Computed values

Crystal; Space group; Theory; Computed lowest direct G₀W₀ quasiparticle gap including SOC [eV]; Computed Eg,dir − Eg (G0W0+SOC) [eV]
AlBiO3; Pna21, orthorhombic; G0W0 from r²SCAN (with r²SCAN's spin-orbit coupling added); 4.84; 0.00
BeTe2O3F4; Pmn21, orthorhombic; G0W0 from r²SCAN (with r²SCAN's spin-orbit coupling added); 6.55; 0.13
perovskite BaZrS3; Pnma; G0W0 from r²SCAN (with r²SCAN's spin-orbit coupling added); 1.90; 0.00